Crystal; Space group; Method; Result
MnPt8; Immm; r2SCAN; "average Mn Bader charge 1.07 e; average Pt Bader charge -0.13 e"
H3NdO9S2; P2_1/c; r²SCAN+rVV10; "average Nd Bader charge 2.37 e; average H Bader charge 0.69 e; average S Bader charge 4.08 e; average O Bader charge -1.40 e"
AsCuPd14; Amm2; r2SCAN; "average Pd Bader charge -0.04 e; average Cu Bader charge 0.31 e; average As Bader charge 0.24 e"
RbAgZrSe3; P21/m; r²SCAN+rVV10; "average Rb Bader charge 0.81 e; average Ag Bader charge 0.17 e; average Zr Bader charge 2.04 e; average Se Bader charge -1.01 e"
O6PbRe2; R-3m; r2SCAN; "average Pb Bader charge 1.46 e; average Re Bader charge 2.60 e; average O Bader charge -1.11 e"
bismuth platinate pyrochlore; -; r2SCAN; "average Bi Bader charge 1.99 e; average Pt Bader charge 1.64 e; average O Bader charge -1.04 e"
Ba2NiO6Rh; Fm-3m; r²SCAN+U; "average Ba Bader charge 1.60 e; average Ni Bader charge 1.41 e; average Rh Bader charge 1.93 e; average O Bader charge -1.09 e"
As2BaCoFe; I-4m2; r2SCAN; "average Ba Bader charge 1.32 e; average Fe Bader charge 0.57 e; average Co Bader charge 0.22 e; average As Bader charge -1.05 e"
MgCdGa4S8; P-4; r2SCAN; "average Mg Bader charge 1.68 e; average Cd Bader charge 0.95 e; average Ga Bader charge 1.32 e; average S Bader charge -0.99 e"
Br6CrCs2Mg; C2/m; r²SCAN+U+rVV10; "average Cs Bader charge 0.86 e; average Mg Bader charge 1.71 e; average Cr Bader charge 1.28 e; average Br Bader charge -0.79 e"
Cu2MnNa2Te4; C2/m; r2SCAN; "average Na Bader charge 0.86 e; average Cu Bader charge 0.19 e; average Mn Bader charge 0.98 e; average Te Bader charge -0.77 e"
Rb2Mn(HPO4)(H2PO4)F2; P21; r²SCAN+U; "average Rb Bader charge 0.91 e; average Mn Bader charge 1.99 e; average H Bader charge 0.66 e; average P Bader charge 3.87 e; average O Bader charge -1.51 e; average F Bader charge -0.74 e"
C34CoO4; R-3m; r²SCAN+rVV10; "average Co Bader charge 0.64 e; average C Bader charge 0.12 e; average O Bader charge -1.19 e"
C16H18N2O3S; P-1; r²SCAN+rVV10; "average C Bader charge 0.25 e; average H Bader charge 0.05 e; average O Bader charge -1.19 e; average N Bader charge -0.82 e; average S Bader charge 0.18 e"
HgIn6Te4; P-1; r²SCAN+rVV10; "average Hg Bader charge -0.28 e; average In Bader charge 0.52 e; average Te Bader charge -0.72 e"
AsHf3; C2/c; r2SCAN; "average Hf Bader charge 0.65 e; average As Bader charge -1.95 e"
tavorite-type lithium cobalt fluorosulfate; -; r²SCAN+U; "average Li Bader charge 0.92 e; average Co Bader charge 1.54 e; average S Bader charge 4.09 e; average O Bader charge -1.44 e; average F Bader charge -0.80 e"
Ca2Ta2O7; Cmcm; r2SCAN; "average Ca Bader charge 1.65 e; average Ta Bader charge 3.03 e; average O Bader charge -1.34 e"
Al2CuYb; R-3m; r2SCAN; "average Yb Bader charge 1.28 e; average Cu Bader charge -1.63 e; average Al Bader charge 0.18 e"
GdRu2Si2; I4/mmm; r2SCAN; "average Gd Bader charge 1.67 e; average Ru Bader charge -1.09 e; average Si Bader charge 0.25 e"
NiSr3Zn3; C2/m; r2SCAN; "average Sr Bader charge 1.24 e; average Ni Bader charge -0.94 e; average Zn Bader charge -0.93 e"
CsCaGaS3; Cmcm; r²SCAN+rVV10; "average Cs Bader charge 0.83 e; average Ca Bader charge 1.51 e; average Ga Bader charge 1.22 e; average S Bader charge -1.19 e"
BeN4Si2Zn; I-4; r2SCAN; "average Zn Bader charge 1.11 e; average Be Bader charge 1.73 e; average Si Bader charge 3.16 e; average N Bader charge -2.29 e"
Ni3Zn; C2/m; r2SCAN; "average Ni Bader charge -0.09 e; average Zn Bader charge 0.27 e"